Simulation summary

ordered scheelite-type Bi<sub>3</sub>FeMo<sub>2</sub>O<sub>12</sub>
functional: r2SCAN+U
shear modulus: 38 GPa
Young's modulus: 99 GPa

La<sub>2</sub>SnS<sub>5</sub> (Pbam, #55)
functional: r2SCAN+rVV10
shear modulus: 40 GPa
Young's modulus: 104 GPa

RbSr<sub>2</sub>BiO<sub>5</sub> (Immm, #71)
functional: r²SCAN
shear modulus: 45 GPa
Young's modulus: 115 GPa

Li5Ga2Al2 (P-3m1)
functional: PBEsol
shear modulus: 40 GPa
Young's modulus: 92 GPa

Sc6O5N (P-3m1)
functional: PBEsol
shear modulus: 126 GPa
Young's modulus: 311 GPa

InAl<sub>2</sub>Sb<sub>3</sub> (P3m1, #156)
functional: r2SCAN+rVV10
shear modulus: 28 GPa
Young's modulus: 72 GPa

Ba<sub>3</sub>LaZr<sub>2</sub>Ti<sub>2</sub>N<sub>8</sub> (Cm, #8)
functional: r2SCAN+rVV10
shear modulus: 48 GPa
Young's modulus: 129 GPa

TlAuS (Pmma, #51)
functional: r²SCAN
shear modulus: 5 GPa
Young's modulus: 14 GPa

CrMnSi<sub>4</sub> (Cmmm, #65)
functional: r²SCAN
shear modulus: 124 GPa
Young's modulus: 308 GPa

TlSiSe3 (R-3)
functional: r2SCAN+rVV10
shear modulus: 13 GPa
Young's modulus: 35 GPa

Pb<sub>3</sub>Zn<sub>3</sub>W<sub>2</sub>O<sub>12</sub> (Ia-3d, #230)
functional: r2SCAN+U
shear modulus: 50 GPa
Young's modulus: 133 GPa

Ba<sub>2</sub>Sr<sub>2</sub>AsPH<sub>2</sub> (P2<sub>1</sub>/m, #11)
functional: r2SCAN+rVV10
shear modulus: 18 GPa
Young's modulus: 46 GPa